DFT results

Calculations on an In atom (neighbours O at 2.10, 2.10, 2.19, 2.21, 2.22 and 2.35 Å; nearest metal In at 3.23 Å; 4.65 Å from the defect) at an O vacancy with one H 2.4 Å away (charge 0; as H on metal; the missing O was bonded to 2 In and 1 Zn; the metals nearest to the vacant site are In at 1.9 Å, In at 2.3 Å, Zn at 2.4 Å, In at 3.2 Å and Zn at 3.3 Å) in amorphous InGaZnO4 of low density (5.53 g/cm³) with HSE06 on r2SCAN geometries (remark: not checked against measurements; a learned potential made the glass; this method's Ga and In couplings were 30 to 70% too small in two measured radicals; the isotropic part lacks core polarization; this form is never the stable one in HSE06) yield an isotropic ¹¹⁵In hyperfine coupling of 71.6 MHz, a principal ¹¹⁵In hyperfine value (smallest in size) of 70.5 MHz, a principal ¹¹⁵In hyperfine value (middle in size) of 71.0 MHz and a principal ¹¹⁵In hyperfine value (largest in size) of 73.3 MHz.

With DFT-r2SCAN, we obtain for an In atom (neighbours O at 2.07, 2.14, 2.14, 2.17, 2.23 and 2.57 Å; nearest metal Ga at 2.94 Å; 5.16 Å from the defect) at an O vacancy holding one H (charge 0; as H on metal; the missing O was bonded to 1 In, 1 Ga and 1 Zn; nearest metals Ga at 1.8 Å, Zn at 2.2 Å, In at 2.5 Å, Zn at 3.2 Å and Ga at 3.2 Å) in In-Ga-Zn oxide (amorphous, 1:2:1 metal atomic ratio) (remark: not checked against measurements; a learned potential made the glass; this method's Ga and In couplings were 30 to 70% too small in two measured radicals; the isotropic part lacks core polarization; this form is never the stable one in HSE06) an isotropic ¹¹⁵In hyperfine coupling of 79.6 MHz, a principal ¹¹⁵In hyperfine value (smallest in size) of 78.0 MHz, a principal ¹¹⁵In hyperfine value (middle in size) of 78.1 MHz and a principal ¹¹⁵In hyperfine value (largest in size) of 82.7 MHz.

With DFT-r2SCAN, we obtain for an In atom (neighbours O at 2.14, 2.18, 2.19 and 2.21 Å; H at 1.88 Å; nearest metal In at 3.10 Å; 1.88 Å from the defect) at an O vacancy with one H 3.5 Å away (charge 0; as H on metal; the missing O was bonded to 3 In; the metals nearest to the vacant site are In at 2.0 Å, In at 2.3 Å, In at 2.5 Å, In at 2.8 Å and Zn at 3.4 Å) in In-Ga-Zn oxide (amorphous, 5:1:6 metal atomic ratio) (remark: not checked against measurements; a learned potential made the glass; it may ionize in a larger cell; this method's Ga and In couplings were 30 to 70% too small in two measured radicals; the isotropic part lacks core polarization; this form is never the stable one in HSE06) an isotropic ¹¹⁵In hyperfine coupling of 147 MHz, a principal ¹¹⁵In hyperfine value (smallest in size) of 137 MHz, a principal ¹¹⁵In hyperfine value (middle in size) of 138 MHz and a principal ¹¹⁵In hyperfine value (largest in size) of 166 MHz.

With LAK on r2SCAN geometries, we obtain for an In atom (neighbours O at 2.06, 2.15, 2.21 and 2.27 Å; H at 2.25 Å; nearest metal In at 3.03 Å; 2.02 Å from the defect) with the most spin in its sphere at an O vacancy holding one H (charge 0; as H on metal; the missing O was bonded to 3 In and 1 Zn; nearest metals In at 2.0 Å, In at 2.1 Å, In at 2.4 Å, Zn at 2.5 Å and Zn at 3.5 Å) in In-Ga-Zn oxide (amorphous, 2:1:1 metal atomic ratio) (remark: not checked against measurements; a learned potential made the glass; it may ionize in a larger cell; the isotropic part lacks core polarization; this form is never the stable one in HSE06) an isotropic ¹¹⁵In hyperfine coupling of 2380 MHz, a principal ¹¹⁵In hyperfine value (smallest in size) of 2309 MHz, a principal ¹¹⁵In hyperfine value (middle in size) of 2313 MHz and a principal ¹¹⁵In hyperfine value (largest in size) of 2517 MHz.

Calculations on an In atom (neighbours O at 2.07, 2.08, 2.12, 2.14 and 2.18 Å; nearest metal Zn at 3.00 Å; 4.43 Å from the defect) at an O vacancy holding one H (charge 0; as H on metal; the missing O was bonded to 2 In and 1 Zn; nearest metals Zn at 1.9 Å, In at 2.1 Å, In at 2.9 Å, In at 3.2 Å and In at 3.4 Å) in amorphous InZnO_x (In/Zn = 1/1) with HSE06 on r2SCAN geometries (remark: not checked against measurements; a learned potential made the glass; it may ionize in a larger cell; this method's Ga and In couplings were 30 to 70% too small in two measured radicals; the isotropic part lacks core polarization; this form is never the stable one in HSE06) yield an isotropic ¹¹⁵In hyperfine coupling of 113 MHz, a principal ¹¹⁵In hyperfine value (smallest in size) of 110 MHz, a principal ¹¹⁵In hyperfine value (middle in size) of 110 MHz and a principal ¹¹⁵In hyperfine value (largest in size) of 120 MHz.

With LAK on r2SCAN geometries, we obtain for an In atom (neighbours O at 2.14, 2.15, 2.21, 2.26, 2.27 and 2.31 Å; nearest metal Ga at 3.21 Å; 4.72 Å from the defect) at an O vacancy holding one H (charge 0; as H on metal; the missing O was bonded to 3 In; nearest metals In at 2.0 Å, In at 2.1 Å, In at 2.1 Å, Ga at 3.5 Å and In at 3.8 Å) in In-Ga-Zn oxide (amorphous, 3:1:1 metal atomic ratio) (remark: not checked against measurements; a learned potential made the glass; it may ionize in a larger cell; the isotropic part lacks core polarization; this form is never the stable one in HSE06) an isotropic ¹¹⁵In hyperfine coupling of 91.0 MHz, a principal ¹¹⁵In hyperfine value (smallest in size) of 89.0 MHz, a principal ¹¹⁵In hyperfine value (middle in size) of 89.0 MHz and a principal ¹¹⁵In hyperfine value (largest in size) of 96.0 MHz.

With DFT-r2SCAN, we obtain for the metal with the most spin at an O vacancy holding one H (charge 0; with one electron trapped on metals) in amorphous InZnO_x (In/Zn = 1/5) (remark: not checked against measurements; a learned potential made the glass; this method's Ga and In couplings were 30 to 70% too small in two measured radicals; the isotropic part lacks core polarization; such forms are almost never the stable ones; most sites may ionize in a larger cell; some sites aren't minima in HSE06; some sites have a separate and much higher structure than the next lower charge's) an isotropic ¹¹⁵In hyperfine coupling (mean over 6 sites where that is In) of 3093 MHz, an isotropic ¹¹⁵In hyperfine coupling (lowest of 6 sites where that is In) of 1024 MHz, an isotropic ¹¹⁵In hyperfine coupling (highest of 6 sites where that is In) of 6238 MHz and a scatter (1σ) of the isotropic ¹¹⁵In hyperfine coupling (over 6 sites where that is In) of 1834 MHz.

Calculations on an In atom (neighbours O at 2.13, 2.15, 2.16, 2.17, 2.18 and 2.42 Å; nearest metal Ga at 2.86 Å; 5.12 Å from the defect) at an O vacancy with one H 3.4 Å away (charge 0; as H on metal; the missing O was bonded to 1 Ga and 3 Zn; the metals nearest to the vacant site are Zn at 1.7 Å, Ga at 1.8 Å, Zn at 2.0 Å, In at 3.2 Å and Ga at 3.5 Å) in In-Ga-Zn oxide (amorphous, 3:2:1 metal atomic ratio) with DFT-r2SCAN (remark: not checked against measurements; a learned potential made the glass; this method's Ga and In couplings were 30 to 70% too small in two measured radicals; the isotropic part lacks core polarization; this form is never the stable one in HSE06) yield an isotropic ¹¹⁵In hyperfine coupling of 47.2 MHz, a principal ¹¹⁵In hyperfine value (smallest in size) of 43.4 MHz, a principal ¹¹⁵In hyperfine value (middle in size) of 43.8 MHz and a principal ¹¹⁵In hyperfine value (largest in size) of 54.3 MHz.